Task: estimate the PBE+U result for MgO/NiO/MgO/Pd(100) under 2% tensile strain.
Answer: work function W 3.36 eV, ordering energy E_order 89.8 meV and work of separation (WoS) 0.743 J/m^2